Computed values

Calculations on the reaction RuCp2* + O* → Ru(cyclo[CCHCHCHCH])(Cp)* + OH* on Ru(10-11) with r2SCAN+rVV10//rev-vdW-DF2 (remark: the same calculation in rev-vdW-DF2 missed its lab check) yield an ETS − EIS, with the reactants adsorbed separately as the initial state of 1.08 eV.
With optB88-vdW//rev-vdW-DF2, we obtain for CHCCH* + O* → CHCC* + OH* on Mo(321) (remark: the same calculation in rev-vdW-DF2 missed its lab check) an ETS − EIS, with the reactants adsorbed separately as the initial state of 1.43 eV.
Calculations on the reaction Rh(acac)3* + H* → Rh(acac)2* + Hacac* on Rh(111) (Hacac: acetylacetone (enol), acac: acetylacetonate) with r2SCAN+rVV10//rev-vdW-DF2 (remark: the same calculation in rev-vdW-DF2 missed its lab check; the energy of spin polarization is rev-vdW-DF2's; only an estimate, as no saddle converged; the slab's lower magnetic state isn't used) yield an ETS − EIS, with the reactants adsorbed separately as the initial state of 1.55 eV.